First-principles data

formula & symmetry & theory & energy of mixing from BaMgBi2 and CaMgBi2 in the P4/nmm structure [meV/atom] \\
\hline
Ba3CaMg4Bi8 & I4mm, #107 & optPBE-vdW & 6.537 \\
BaCaMg2Bi4 & Imma, #74 & DFT (PBEsol) & 16.28 \\